Simulation summary

hydroxylated α-cristobalite SiO2(101) (single silanols, 4.9 OH/nm²), band of the antisymmetric C-H stretch of CH3 bonded to In (4 modes per cell) at the reacting site after the step Hf-O-H* + InMe3 → Hf-O-InMe2* + CH4 (earlier: HfCl4 binds at O-H and loses Cl as HCl, then H2O replaces the grafted group's Cl with OH, releasing HCl (three times)), 1.6 nm² surface cell by GGA-PBEsol (remark: not checked against measurements; noisy force constants; the product may have lower forms) → absolute IR intensity A per cell (E-field perpendicular to the surface) 4.9 km/mol